DFT results

the (001) La$_2$CrO$_6$ surface in C2/c, monoclinic (8.0 Å film) was studied in BEEF-vdW, where its ionization potential (IP) equals 5.51 eV.